Calculated properties

Q: What does r2SCAN give for the (110) surface of Al2MgSiN4 (space group Pmn21, No. 31) (remark: on (110), C next to Al, H to N)?
A: The E_ads(dissociated CH4, adjacent fragments, r2SCAN) is -1.00 eV.

Q: What does r2SCAN give for the (210) surface of GaIrSc (space group Pnma, No. 62) (remark: on (210), nearest to Ir)?
A: The E_ads(dissociated CH4, adjacent fragments, r2SCAN) is -0.02 eV.